Computed values

| Crystal | System | Theory | Remark | Result |
|---|---|---|---|---|
| a 6-atom Rh cluster on bare rutile TiO2(110) | lowest heaped or upright form | r2SCAN+rVV10 | depends on the slab's thickness | shortest intracluster Rh–Rh distance 2.32 angstrom; closest contact with a surface O atom 2.09 angstrom; net Bader charge of the cluster 0.80 e; net Hirshfeld spin moment of the cluster 4.0 μ_B; metal–support adhesion energy of the whole cluster, with the free cluster held in its adsorbed shape (positive if bound) 6.63 eV |
| Rh4 cluster on W(110) | lowest flat-lying form | r2SCAN+rVV10 | - | shortest intracluster Rh–Rh distance 2.79 angstrom; closest contact with a surface W atom 2.44 angstrom; net Bader charge of the cluster -2.49 e; net Hirshfeld spin moment of the cluster 0.0 μ_B; metal–support adhesion energy of the whole cluster, with the free cluster held in its adsorbed shape (positive if bound) 21.53 eV |
| Rh2 cluster on Ta(110) | lowest flat-lying form | r2SCAN+rVV10 | - | shortest intracluster Rh–Rh distance 2.99 angstrom; closest contact with a surface Ta atom 2.45 angstrom; net Bader charge of the cluster -1.80 e; net Hirshfeld spin moment of the cluster 0.0 μ_B; metal–support adhesion energy of the whole cluster, with the free cluster held in its adsorbed shape (positive if bound) 11.91 eV |
| adsorbed Rh4 cluster on the basal plane of monolayer 1T-SnS2 | lowest heaped or upright form | r2SCAN+rVV10 | - | shortest intracluster Rh–Rh distance 2.46 angstrom; closest contact with a surface S atom 2.24 angstrom; net Bader charge of the cluster 0.62 e; net Hirshfeld spin moment of the cluster 2.2 μ_B; metal–support adhesion energy of the whole cluster, with the free cluster held in its adsorbed shape (positive if bound) 6.29 eV |
| Rh5/Rh(111) | lowest flat-lying form | PBEsol | its magnetic state differs between methods | shortest intracluster Rh–Rh distance 2.55 angstrom; closest contact with a surface Rh atom 2.52 angstrom; net Bader charge of the cluster -0.04 e; net Hirshfeld spin moment of the cluster 0.0 μ_B; metal–support adhesion energy of the whole cluster, with the free cluster held in its adsorbed shape (positive if bound) 14.13 eV |
| Rh3 cluster on Ir(111) | lowest flat-lying form | r2SCAN+rVV10 | - | shortest intracluster Rh–Rh distance 2.59 angstrom; closest contact with a surface Ir atom 2.57 angstrom; net Bader charge of the cluster 0.24 e; net Hirshfeld spin moment of the cluster 3.3 μ_B; metal–support adhesion energy of the whole cluster, with the free cluster held in its adsorbed shape (positive if bound) 9.71 eV |
| AlN(10-10)-supported Rh_5 cluster (bare support) | lowest heaped or upright form | r2SCAN+rVV10 | - | shortest intracluster Rh–Rh distance 2.43 angstrom; closest contact with a surface N atom 2.19 angstrom; net Bader charge of the cluster -0.70 e; net Hirshfeld spin moment of the cluster 5.0 μ_B; metal–support adhesion energy of the whole cluster, with the free cluster held in its adsorbed shape (positive if bound) 8.68 eV |
| Rh3 cluster on Al(111) | lowest form found, including any reaction with the surface | r2SCAN+rVV10 | may include a change of the surface itself; it reacts with the surface, and a lower structure may well be missing | shortest intracluster Rh–Rh distance 2.91 angstrom; closest contact with a surface Al atom 2.31 angstrom; net Hirshfeld spin moment of the cluster 0.0 μ_B; metal–support adhesion energy of the whole cluster, with the free cluster held in its adsorbed shape (positive if bound) 16.68 eV |
| Rh_6/NH-TiN(111) (full NH layer on the next N sites) | lowest heaped or upright form | r2SCAN+rVV10 | an idealized termination | shortest intracluster Rh–Rh distance 2.34 angstrom; closest contact with a surface N atom 2.11 angstrom; net Bader charge of the cluster 0.26 e; net Hirshfeld spin moment of the cluster 5.1 μ_B; metal–support adhesion energy of the whole cluster, with the free cluster held in its adsorbed shape (positive if bound) 3.58 eV |
| cluster of 3 Rh atoms on the bare monoclinic HfO2(-111) surface | lowest heaped or upright form | r2SCAN+rVV10 | - | shortest intracluster Rh–Rh distance 2.39 angstrom; closest contact with a surface O atom 2.09 angstrom; net Bader charge of the cluster 0.02 e; net Hirshfeld spin moment of the cluster 2.8 μ_B; metal–support adhesion energy of the whole cluster, with the free cluster held in its adsorbed shape (positive if bound) 4.61 eV |
| cluster of 6 Rh atoms on the clean W termination of WC(0001) | lowest heaped or upright form | r2SCAN+rVV10 | - | shortest intracluster Rh–Rh distance 2.44 angstrom; closest contact with a surface W atom 2.50 angstrom; net Bader charge of the cluster -2.54 e; net Hirshfeld spin moment of the cluster 0.0 μ_B; metal–support adhesion energy of the whole cluster, with the free cluster held in its adsorbed shape (positive if bound) 20.44 eV |
| a 5-atom Rh cluster on fluorinated α-Al2O3(0001), with 15.3 bridging F per nm² | lowest flat-lying form | r2SCAN+rVV10 | the flat form isn't level | shortest intracluster Rh–Rh distance 2.32 angstrom; closest contact with a surface F atom 3.13 angstrom; net Bader charge of the cluster 0.11 e; net Hirshfeld spin moment of the cluster 6.9 μ_B; metal–support adhesion energy of the whole cluster, with the free cluster held in its adsorbed shape (positive if bound) 0.59 eV |